1. monoclinic HfZrCN [Cm]: PBE V/N 12 Å3/atom